Calculated properties

PBEsol ΔSCF on r²SCAN+rVV10 geometries gives a surface Si atom (bonded to 3 Ge, and to O of the adsorbate; 2.7 Å below the adsorbate-free surface's top heavy atom) beside reacted N2O (split into N2 (with no bond to the surface) and O (on Si)) on dimer-reconstructed Si0.5Ge0.5(100) bearing OH on Si and H on Ge in all dimers, in an alternating left-right pattern along the row (surface coverage 0.82 nm⁻²) (remark: one random arrangement of the alloy; other products may be lower) an E_B(Si 2p3/2) (adsorbate-free surface E_vac = 0, calibrated to one experimental line) of 104.55 eV and a Si 2p3/2 CLS relative to the substrate component of 0.79 eV.
PBEsol ΔSCF on r²SCAN+rVV10 geometries gives a surface Si atom (bonded to H and 3 N; 0.2 Å below the adsorbate-free surface's top heavy atom) beside reacted SiH3(NMe2) (split into C2H8NSi (on N and Si) and H (on Si)) on clean β-Si3N4(0001) surface (surface coverage 0.67 nm⁻²) (remark: its lab check passed, but had no case like this; the surface is metastable, as it has a lower form; other products may be lower) an E_B(Si 2p3/2) (adsorbate-free surface E_vac = 0, calibrated to one experimental line) of 107.11 eV and a Si 2p3/2 CLS relative to the substrate component of 0.38 eV.
RPBE ΔSCF on r²SCAN+rVV10 geometries gives a surface Si atom (bonded to 4 Ni and Si, and to C of the adsorbate; 0.2 Å above the adsorbate-free surface's top heavy atom; one of 2 alike) beside intact adsorbed dicobalt hexacarbonyl tert-butylacetylene on bare (010) surface of NiSi (space group Pnma, b < a and b < c) (surface coverage 0.44 nm⁻²) (remark: its lab check passed, but had no case like this; the thin slab distorts; the surface is metastable, as it has a lower form; partly dissociated, with a bond stretched by over 18%; a bond of the surface opens) a Si 2p3/2 core-level binding energy relative to E_F (calibrated against one experimental peak) of 99.47 eV and a Si 2p3/2 CLS relative to the substrate component of -0.21 eV.
r²SCAN ΔSCF on r²SCAN+rVV10 geometries gives a surface Si atom (bonded to N and 2 Si, and to N of the adsorbate; 1.2 Å below the adsorbate-free surface's top heavy atom) beside reacted NF3 (split into N (on Si) and 3 × F (on Si)) on NH2/H-terminated Si(100)-(2×1) (one of each per dimer, all NH2 on the same side of the dimer row) (surface coverage 0.85 nm⁻²) (remark: other products may be lower) an E_B(Si 2p3/2) (adsorbate-free surface E_vac = 0, calibrated to one experimental line) of 104.52 eV, a Si 2p3/2 CLS relative to the substrate component of 1.27 eV, a ΔBE_initial(Si 2p3/2) vs. substrate peak of 0.64 eV and a final-state (screening) contribution to the Si 2p3/2 binding energy shift from the substrate line of 0.63 eV.
PBEsol ΔSCF on r²SCAN+rVV10 geometries gives a surface Si atom (bonded to 2 Si and 3 Ti, and to C of the adsorbate; 0.1 Å below the adsorbate-free surface's top heavy atom; one of 2 alike) beside intact adsorbed CF2 on clean C54 TiSi2(001) surface (surface coverage 0.64 nm⁻²) (remark: its lab check passed, but had no case like this; the thin slab distorts; the surface is metastable, as it has a lower form; at best metastable, as a reacted form is lower) a Si 2p3/2 core-level binding energy relative to E_F (calibrated against one experimental peak) of 99.42 eV and a Si 2p3/2 CLS relative to the substrate component of 0.27 eV.
r²SCAN ΔSCF on r²SCAN+rVV10 geometries gives a Si atom (bonded to N and 3 C) of intact adsorbed SiMe3(NMe2) on clean a-Al2O3 slab (surface coverage 0.90 nm⁻²) (remark: its lab check passed, but had no case like this; one small patch, and a learned potential made the glass; at best metastable, as a reacted form is lower) an E_B(Si 2p3/2) (adsorbate-free surface E_vac = 0, calibrated to one experimental line) of 106.92 eV.
PBEsol ΔSCF on r²SCAN+rVV10 geometries predicts that a Si atom (bonded to N and 3 C) of intact adsorbed SiMe3(NMe2) on clean GaN(10-10) (surface coverage 1.01 nm⁻²) (remark: its lab check passed, but had no case like this; at best metastable, as a reacted form is lower) has an E_B(Si 2p3/2) (adsorbate-free surface E_vac = 0, calibrated to one experimental line) of 106.12 eV.
PBEsol ΔSCF on r²SCAN+rVV10 geometries predicts that a Si atom (in Cl3Si; bonded to 3 Cl, and to As of the surface) of the adsorbed product of the step Si2Cl6 → SiCl3* + SiCl3* (SiCl3 = trichlorosilyl) on clean GaAs(110) (surface coverage 0.74 nm⁻²) (remark: its lab check passed, but had no case like this; the product may have lower forms) has an E_B(Si 2p3/2) (adsorbate-free surface E_vac = 0, calibrated to one experimental line) of 107.58 eV.
HSE06 ΔSCF on r²SCAN+rVV10 geometries predicts that a Si atom (in I3Si; bonded to 3 I, and to O of the surface) of reacted SiI4 (split into I3Si (on Hf and O) and I (on Hf)) on hydroxylated monoclinic HfO2(-111), with 2.3 terminal OH and 2.3 bridging OH per nm² (coverage 0.76 per nm²) (remark: its lab check passed, but had no case like this; other products may be lower) has an E_B(Si 2p3/2) (adsorbate-free surface E_vac = 0, calibrated to one experimental line) of 107.94 eV.
r²SCAN ΔSCF on r²SCAN+rVV10 geometries gives a Si atom (bonded to 2 Cl, and to O of the surface) of intact adsorbed SiCl2 on α-cristobalite SiO2 (101) with a trimethylsiloxy grafting density of 2.4 nm⁻² and a surface OH density of 2.4 nm⁻² (surface coverage 0.61 nm⁻²) (remark: its lab check passed, but had no case like this; one of several forms of this termination; at best metastable, as a reacted form is lower) an E_B(Si 2p3/2) (adsorbate-free surface E_vac = 0, calibrated to one experimental line) of 106.97 eV, a Si 2p3/2 CLS relative to the substrate component of -0.87 eV, a ΔBE_initial(Si 2p3/2) vs. substrate peak of -0.47 eV and a final-state (screening) contribution to the Si 2p3/2 binding energy shift from the substrate line of -0.40 eV.